DFT results

## tetragonal Ti8Cu3Ag [P4/mmm, No. 123]
DFT (r2SCAN) results
shear modulus: 57.7 GPa
Young's modulus: 151 GPa
Poisson's ratio: 0.31
density: 6.02 g/cm³
bulk modulus: 130 GPa
universal elastic anisotropy index: 1.2

## CaIrZnGa [Cmc21]
DFT (r2SCAN) results
ΔE_f: -0.5 eV per atom